{"formula": "gaseous CdF", "xc": "PBE0-D3(BJ)", "Cd-F distance (centre to ligand) [Å]": 1.993, "intrinsic atomic orbital charge on the central Cd [e]": 0.83, "Bader charge on the central Cd [e]": 0.71}